First-principles data

crystal	case	theory	remark	O-H stretching vibration wavenumber without anharmonic correction [1/cm]	O–H bond distance [Å]	QB(H) [e]
interstitial H in amorphous Ga-Zn oxide (Ga:Zn = 5:1)	charge -1, as a hydroxyl whose O is bonded to Ga at 2.06 Å, Zn at 2.17 Å, Ga at 2.17 Å, with the next O 2.3 Å from H	r2SCAN meta-GGA	a learned potential made the glass; this method's wavenumbers just missed their lab check	3766	0.964	0.57
interstitial H in amorphous Ga-Zn oxide (Ga:Zn = 2:1)	charge -1, as a hydroxyl whose O is bonded to Ga at 1.85 Å, Ga at 1.90 Å, with the next O 1.71 Å from H	r2SCAN meta-GGA	a learned potential made the glass; this method's wavenumbers just missed their lab check	3097	0.996	0.64
hydrogen interstitial defect in a-In-Ga-O, In/Ga = 3/1	charge state +1, H forms a hydroxyl on an O with three In neighbours (2.18, 2.20, 2.33 Å), nearest other O 2.57 Å from H	r2SCAN meta-GGA	a learned potential made the glass; this method's wavenumbers just missed their lab check	3678	0.971	0.61
interstitial hydrogen in amorphous Ga2O3	charge state +1, H forms a hydroxyl on an O with two Ga neighbours (1.88, 1.96 Å), nearest other O 1.91 Å from H	r2SCAN meta-GGA	a learned potential made the glass; this method's wavenumbers just missed their lab check	3450	0.978	0.60